{"compound": "Y7Ni2Se2", "space_group": "Imm2", "method": "AM05", "N(E) within ~0.4 eV of EF [states/eV per atom]": 0.904}
{"compound": "CaY2Te3", "space_group": "P-3m1, trigonal", "method": "r2SCAN", "a-axis lattice constant [Å]": 4.414, "cell parameter along the c axis [Å]": 10.75, "mass per unit volume [g/cc]": 5.498, "average nearest-neighbor distance ⟨dNN⟩ [Å]": 3.094, "minimum interatomic distance [Å]": 3.033}
{"compound": "Rb2K2OBr2", "space_group": "I4/mmm, tetragonal", "system": "(001) facet, film thickness 8.6 Å", "method": "HISS", "theoretical Eg (direct) [eV]": 2.852}
{"compound": "TaCu2Al", "space_group": "P4mm, tetragonal", "method": "HSE06", "remark": "doubtful: it includes the strain energy of another functional's geometry", "formation enthalpy [eV per atom]": -0.1}
{"compound": "Na4AgCl5", "space_group": "R-3m, rhombohedral", "system": "(11-20) facet, film thickness 5.9 Å", "method": "HSE06", "IP [eV]": 6.0}
{"compound": "SnHg3Se4", "space_group": "I-42m", "method": "r2SCAN", "a-axis lattice constant [Å]": 6.329, "cell parameter along the c axis [Å]": 12.60, "mass per unit volume [g/cc]": 6.819, "average nearest-neighbor distance ⟨dNN⟩ [Å]": 2.714, "minimum interatomic distance [Å]": 2.689}
{"compound": "IrPt11Ag4", "space_group": "P4/mmm, tetragonal", "system": "intermediate pair configuration", "method": "r2SCAN+SOC", "N(E) within ~0.4 eV of EF [states/eV per atom]": 0.860}
{"compound": "HfCoAl", "space_group": "P-62m, hexagonal", "system": "(10-10) facet, film thickness 17.7 Å", "method": "LDA", "workfunction [eV]": 3.8}
{"compound": "LaNiCu2", "space_group": "R3m, rhombohedral", "system": "neutral antisite Cu on the Ni sublattice, 32-site supercell", "method": "r2SCAN", "average displacement of first-nearest-neighbor atoms away from the defect site [Å]": 0.023, "largest atomic shift in the host crystal [Å]": 0.049}
{"compound": "Sc3Ga3Al2N8", "space_group": "P-4", "method": "r2SCAN", "a-axis lattice constant [Å]": 4.615, "cell parameter along the c axis [Å]": 9.177}
{"compound": "HfFeIr2Co2Ga2", "space_group": "P-4m2, tetragonal", "system": "neutral Hf monovacancy, 32-site supercell", "method": "r2SCAN", "N(E) within ~0.4 eV of EF [states/eV per atom]": 0.327, "DOS spin polarization near EF [%]": -14.52, "net magnetic moment of the simulation cell (spin only) [μ_B]": 20.45, "largest atomic spin magnetic moment [μ_B]": 2.958}
{"compound": "Y4BSe2S", "space_group": "Cmmm, orthorhombic", "method": "PBEsol", "N(E) within ~0.4 eV of EF [states/eV per atom]": 0.309, "G_VRH [GPa]": 55.13, "aggregate Young's modulus Y (VRH) [GPa]": 136.2, "alloy formation enthalpy from the Cmmm parent compounds Y4BSe3 and Y4BS3 [meV/atom]": 45.16, "νH": 0.235, "longitudinal sound speed in the polycrystalline material [km/s]": 5.455}